We ran r²SCAN+rVV10 on Rb4LuSbCl12 in No. 123 and found that its dNN(Sb–Cl) is 2.38 Å, its dNN(Lu–Cl) is 2.56 Å and its dNN(Rb–Cl) is 3.39 Å.
We ran r²SCAN+rVV10 on C3H8S2 in No. 14 and found that its dNN(C–H) is 1.09 Å and its dNN(C–S) is 1.80 Å.
When ScZr2Mn in No. 139 is calculated with r2SCAN, the dNN(Sc–Mn) is 3.10 Å and the Zr–Zr nearest-neighbor distance is 3.10 Å.
When Mg2TiIr5Si2 in No. 127 is calculated with r2SCAN, the dNN(Ir–Si) is 2.36 Å, the dNN(Ti–Ir) is 2.65 Å and the dNN(Mg–Si) is 2.67 Å.
When Ti5IrPd4 in P4/mmm is calculated with r2SCAN, the dNN(Ti–Ir) is 2.68 Å and the dNN(Ti–Pd) is 2.77 Å.
When Fr2RbAgF6 in No. 225 is calculated with r2SCAN, the dNN(Ag–F) is 2.08 Å, the dNN(Rb–F) is 2.66 Å and the dNN(Fr–F) is 3.36 Å.
When BaAg2PbCl6 in No. 146 is calculated with r²SCAN+rVV10, the dNN(Ag–Cl) is 2.64 Å, the dNN(Pb–Cl) is 2.87 Å and the dNN(Ba–Cl) is 3.04 Å.
When Sc8OsAg2 in No. 12 is calculated with r2SCAN, the dNN(Sc–Os) is 2.68 Å and the dNN(Sc–Ag) is 2.71 Å.
When RbAuGeSe3 in No. 12 is calculated with r²SCAN+rVV10, the dNN(Ge–Se) is 2.34 Å, the dNN(Au–Se) is 2.42 Å and the dNN(Rb–Au) is 3.61 Å.
We ran r2SCAN on Rb2RuO2F4 in No. 12 and found that its dNN(Ru–O) is 1.71 Å, its dNN(Ru–F) is 1.98 Å and its dNN(Rb–F) is 2.94 Å.
We ran r2SCAN on La6PtSn2 in P-62m and found that its dNN(La–Pt) is 3.05 Å and its dNN(La–Sn) is 3.38 Å.
When Cs2CaPaSe4 in No. 10 is calculated with r²SCAN+rVV10, the dNN(Pa–Se) is 2.84 Å, the dNN(Ca–Se) is 2.98 Å and the dNN(Cs–Se) is 3.54 Å.
When Y7Pt5In6Ge3 in No. 174 is calculated with r2SCAN, the dNN(Pt–Ge) is 2.49 Å, the dNN(Pt–In) is 2.74 Å, the dNN(Y–Pt) is 2.91 Å and the dNN(Y–Ge) is 3.00 Å.
When Fr2Sb3 in No. 69 is calculated with r²SCAN+rVV10, the Sb–Sb nearest-neighbor distance is 2.77 Å and the dNN(Fr–Sb) is 4.06 Å.
When LaY2ScSe4 in No. 10 is calculated with r2SCAN, the dNN(Y–Se) is 2.82 Å, the dNN(Sc–Se) is 2.84 Å and the dNN(La–Se) is 2.96 Å.
When Sc4Cu3Au in No. 47 is calculated with r2SCAN, the dNN(Sc–Cu) is 2.77 Å and the dNN(Sc–Au) is 2.84 Å.
When RbNa2CuS2 in No. 139 is calculated with r²SCAN+rVV10, the dNN(Cu–S) is 2.10 Å, the dNN(Na–S) is 2.75 Å and the dNN(Rb–Cu) is 3.39 Å.
We ran r2SCAN on SrRh3 in No. 166 and found that its Rh–Rh nearest-neighbor distance is 2.58 Å and its dNN(Sr–Rh) is 3.11 Å.
When Ba5Sb2O9(O2) in No. 15 is calculated with r2SCAN, the O–O nearest-neighbor distance is 1.49 Å, the dNN(Sb–O) is 1.93 Å and the dNN(Ba–O) is 2.55 Å.
We ran r2SCAN on BaLa2ZnO5 in No. 140 and found that its dNN(Zn–O) is 1.95 Å, its dNN(La–O) is 2.35 Å and its dNN(Ba–O) is 2.90 Å.
When Ba2AgZn in No. 38 is calculated with r2SCAN, the dNN(Ag–Zn) is 2.83 Å, the dNN(Ba–Ag) is 3.38 Å and the dNN(Ba–Zn) is 3.40 Å.
We ran r²SCAN+rVV10 on TlLaTiO4 in P4/nmm and found that its dNN(Ti–O) is 1.76 Å, its dNN(La–O) is 2.37 Å and its dNN(Tl–O) is 2.75 Å.
When Y2Pd4In3 in No. 64 is calculated with r2SCAN, the dNN(Pd–In) is 2.66 Å and the dNN(Y–Pd) is 2.95 Å.
We ran r2SCAN on Cu3Ag3Zn2 in No. 6 and found that its dNN(Cu–Zn) is 2.58 Å and its dNN(Ag–Zn) is 2.62 Å.